Crystal & Symmetry & Theory & G-modulus [GPa] & Elastic modulus (E) [GPa] \\
\hline
BaSe3 & P-421m & r2SCAN+rVV10 & 23 & 58 \\